First-principles data

r²SCAN+rVV10 run on initially bare Ge(100), with buckled dimers (p(2×2)), after adsorbing 12.5 I per nm², 1.28 nm² cell (remark: a lower structure may exist; a rebuilt layer, which a real surface needn't reach; from a provisional projection) finished: avg. ICOHP(Ge–Ge) of intact backbonds before modification (lifted surface Ge bound to 2 added I) = -4.65 eV, mean ICOHP of the surviving back bonds to germanium after modification, for a lifted surface germanium atom bonded to 2 of the added iodine atoms = -4.16 eV